First-principles data

- YAgS2 (100) surface (Pnma, no. 62), outermost layer S, subsurface Y, from the bulk band edges: HSE electron affinity 3.39 eV